Simulation summary

| crystal | case | method | bond length F-Ge (at the defect, 64-site cell, one k-point) [Å] |
|---|---|---|---|
| germanium | Ga_Ge–F_i complex, lattice fixed at experiment, defect charge 0, C1 symmetry slightly distorted from Cs | DFT-HSE06 | 1.847 |